crystal & space group & functional & remark & energy of mixing from Hf3Pd2Al3 and Nb3Pd2Al3 in the P-62m structure [meV/atom] \\
\hline
Hf$_5$NbPd$_4$Al$_6$ & Amm2 & HSE12s & doubtful: the cell and its end members may not have kept one structure & 6.615 \\
Hf$_3$Nb$_3$Pd$_4$Al$_6$ & Amm2 & mBEEF & doubtful: it includes the strain energy of another functional's geometry & 10.06 \\